Crystal & System & Theory & Remark & Result \\
\hline
flat, clean (110) facet of CsCl-structured RhAl & 1×1 lateral periodicity & r2SCAN & not checked against measurements & probability of electron reflection into another band 0.02 \\
gaseous GeHFCl2⁻ & doublet, anion of: dichlorofluorogermane & ωB97X-D3(BJ) & - & vibrational zero-point energy 0.309 eV; lowest harmonic vibrational wavenumber 91 cm⁻¹; highest vibrational frequency in the harmonic approximation 2020 cm⁻¹ \\
initially bare InP(110), after adsorbing 4.1 Cl per nm² & reaction 1/2 Cl2(g) → Cl(surface), 1.47 nm² cell & RPBE//r²SCAN+rVV10 & r2SCAN+rVV10 missed its lab check on metals; a rebuilt layer, which a real surface needn't reach & average reaction energy from zero to this coverage -1.58 eV; avg. reaction energy, initial coverage 2.7 nm⁻², final coverage as stated -1.86 eV \\
m-HfO$_2$ & indium substitutional on hafnium, q = -1 & PBEsol & - & distance between In and its nearest O neighbour 2.09 angstrom; In–O stretching force constant for the nearest O atom 7.3 eV/Å²; 2nd shortest In-O interatomic distance around In 2.11 angstrom; bond-stretching force constant between indium and its 2nd closest oxygen atom 6.3 eV/Å²; distance between In and its 3rd closest O neighbor 2.17 angstrom; In–O stretching force constant for the 3rd nearest O atom 4.3 eV/Å² \\
(110) surface of molybdenum with a 2×1 superstructure of oxygen in threefold hollows at half-monolayer coverage & C atom (in C2H8NSi; bonded to 3 H and N; one of 2 alike) of reacted SiH3(NMe2) (split into C2H8NSi (on Mo and O) and H (on Mo)), areal coverage of 0.89 per square nanometer & r²SCAN on r²SCAN+rVV10 geometries & other products may be lower & C Bader charge (ground state) 0.26 e; final-state Bader charge of C, including the core-hole charge -0.82 e; screening electrons gained by the adsorbate with the core hole (Bader count, which overstates charge transfer) 0.31 \\
the gas-phase dissociative ionization e⁻ + RuOF3 → RuOF2 + F⁺ + 2 e⁻ & - & B2GP-PLYP-D3(BJ)//ωB97X-D3(BJ) & not checked against measurements & reaction threshold energy from thermochemistry at 0 K 20.30 eV \\
AlN(0001), with NH2 on three in four of the top Al atoms and NH3 on the rest & reaction N-H* + Hf(MeCp)2Me2 → N-Hf(MeCp)2Me* + CH4 (with that N pulled off the surface in the product's settled form, so that the unit has no bond to the surface; Hf(MeCp)2Me2 = dimethylbis(methylcyclopentadienyl)hafnium), 1.00 nm² cell & r²SCAN+rVV10 & this method missed its lab check on barriers; the polar slab has an unscreened field; the saddle covers only part of the step & energy barrier with respect to the adsorbed state 2.15 eV; E$_{TS}$ − E(separated reactants) 1.41 eV \\
pristine Ru(0001) & surface Ru atom (bonded to 9 Ru, and to C and W of the adsorbate; level with the adsorbate-free surface's top heavy atom) beside intact adsorbed W(CO)6, areal coverage of 0.99 per square nanometer & PBEsol ΔSCF on r²SCAN+rVV10 geometries & its lab check passed, but had no case like this; at best metastable, as a reacted form is lower & Ru 3d5/2 BE (vs. E$_F$, one-point calibration to experiment) 279.68 eV; Ru 3d5/2 CLS relative to the substrate component -0.31 eV \\
lanthanum- and scandium-doped Pca2_1 Hf$_{0.5}$Zr$_{0.5}$O$_2$ with the two dopants on 3.12% and 3.12% of the cation sites respectively and 1.56% of the O sites vacant for charge compensation & no applied stress, Hf$_{15}$Zr$_{15}$LaScO$_{63}$ quasirandom supercell (one configuration), homogeneous reversal via polar-spacer layer interchange & r2SCAN & not checked against measurements; another path to the same state is lower & energy barrier for polarization reversal 67.7 meV per formula unit \\
sapphire (Al$_2$O$_3$) & copper substitutional on aluminum, charge -1, spin 1/2, about C1 symmetry, nucleus: Cu with 6 O at 1.92 to 2.16 Å, part of the defect and with the most spin & PBEsol on HSE06 geometries & transition-metal guests' couplings missed their lab check; the orbital term is left out, and may be large & anisotropic part (A∥ − A$_{iso}$)/2 of the ⁶³Cu hyperfine interaction 227 MHz \\
B$_2$H$_6$ on clean Si(100)-p(2×2) with buckled dimers & 0.85 intact molecules per nm² & r²SCAN+rVV10 & at best metastable, as a reacted form is lower in r2SCAN+rVV10 & energy cost of deforming the surface to its adsorbed geometry 0.06 eV; molecular deformation energy on adsorption 0.08 eV; interaction energy between the distorted adsorbate and distorted surface -0.56 eV; nonlocal dispersion contribution to the adsorption energy -0.19 eV \\
gaseous GaMe(OtBu)⁺ & singlet, cation of: (tert-butoxo)(methyl)gallium & ωB97X-D3(BJ) & - & vibrational zero-point energy 4.427 eV \\
InGaZnO$_4$ quenched into the amorphous state at 270 K ps⁻¹ & O atom (bonded to 2 In and 1 Ga at 1.87 to 2.24 Å), undefected host, quenched structure no. 2 & LAK on r²SCAN geometries & such values missed their lab check; a learned potential made the glass & NQCC C_Q for ¹⁷O 4.07 MHz \\
amorphous SiO2 & one NH3 molecule, at one cell's bottleneck, in a ring of 9 Si and 9 O atoms, centred 2.17 Å from the nearest atom of the undisturbed glass, closest contact H to O 2.05 Å & PBE0-D3(BJ) on r²SCAN+rVV10 geometries & not checked against measurements; a learned potential made the glass & activation energy for permeation, from the gas phase to the top of the easiest path through the glass 0.28 eV; diffusion barrier (highest point on the lowest-barrier path through the glass, relative to the lowest-energy site) 0.78 eV \\
[Ga(N$_2$H$_5$)(OH)(H$_2$O)$_4$]³⁺(aq) & octahedral, singlet, ligand bound by 1 amine N, protonated at amine N; ligand, in any protonation state: hydrazine & ωB97M-V/SMD//B3LYP-D4 with 12 explicit outer waters & - & total IAO charge on the outer water molecules 0.73 e \\
gaseous tris(tert-butyl)gallium (Ga(tBu)3) & Ga atom (bonded to 3 C), isolated, in vacuum & r²SCAN ΔSCF on r²SCAN+rVV10 geometries & its lab check passed, but lacked some of these elements & shift in gallium 2p3/2 core-electron binding energy (ΔCEBE) from Ga bonded to 3 C in the free Ga(CH₃)₃ molecule -0.68 eV; initial-state part of the Ga 2p3/2 shift (relative to Ga bonded to 3 C in gaseous GaMe3) -0.02 eV; final-state (screening) part of the Ga 2p3/2 shift (relative to Ga bonded to 3 C in gaseous GaMe3) -0.66 eV \\